First-principles data

At the RPBE on rescaled rev-vdW-DF2 geometries level, a layer of atomic O on the Rh(100) surface (5.2 O atoms/nm²) (remark: the same calculation in rev-vdW-DF2 missed its lab check on pure metals) shows a mean E_ads per O from H2O(g) with release of H2(g), negative for exothermic adsorption of 0.71 eV.